silica (space group C2), +1.5% biaxial strain in the (001) plane
functional: GLLB-SC
mean electron effective mass: 0.64 electron masses
measured: SiO2 (amorphous): electron mass = 0.5 m_e (film, tunnelling effective mass, thermally grown thin oxide, Fowler-Nordheim tunnelling)

AlB5N6 (space group P-62m), at 0.5 GPa
functional: PBE+D3(BJ)
mean electron effective mass: 0.97 electron masses

Ta3N5 (space group Imm2), +1.5% biaxial strain in the (001) plane
functional: LDA
mean electron effective mass: 0.41 electron masses

rutile tin dioxide (space group P42/mnm)
functional: LDA
mean electron effective mass: 0.18 electron masses
measured: electron mass = 0.3 m_e (density-of-states)

GaBN2 (space group P-62m), at 0.5 GPa
functional: vdW-DF
mean electron effective mass: 0.38 electron masses

Ge2Y2Te5 (space group P-3m1), -0.5% uniaxial strain along [1-100]
functional: rev-vdW-DF2
mean electron effective mass: 0.20 electron masses

InGaAl2N4 (space group P3m1), +2% biaxial strain in the (11-20) plane, other dimensions held
functional: GGA-PBEsol
mean electron effective mass: 0.19 electron masses

ScInN2 (space group C2/m)
functional: r²SCAN
mean electron effective mass: 0.48 electron masses

cubic potassium tantalate, -3% biaxial strain in the (001) plane
functional: GGA-PBE
mean electron effective mass: 0.39 electron masses
measured: unstrained KTaO3 (perovskite, Pm-3m): electron mass = 0.69 m_e

PbSnI6 (space group R3), -1.6% uniaxial strain along [11-20]
functional: rev-vdW-DF2
remark: doubtful
mean electron effective mass: 0.83 electron masses

alpha-MoO3 (space group Pnma), +5.4% shear strain between [010] and [100]
functional: rev-vdW-DF2
mean electron effective mass: 0.95 electron masses

InAlN2 (space group R3m), +1.6% uniaxial strain along [0001]
functional: revTPSS
remark: doubtful: the gap is so narrow that the bands may be inverted
mean electron effective mass: 0.07 electron masses